indium gallium zinc oxide in P2/m, substitutional osmium impurity at the gallium site (Os_Ga), cations ordered, energetically most favourable configuration at each charge
functional: DD-r2SCAN
remark: the supercell may bias an open shell's anisotropy; not checked against measurements
sensitivity of the defect formation energy to biaxial tensile strain in the (001) plane, charge state +3, electron chemical potential at the VBM: 55 meV/%
dE_f/dε (uniaxial stress ∥ [100], tensile ε > 0, q = +3, EF = E_VBM): -16 meV/%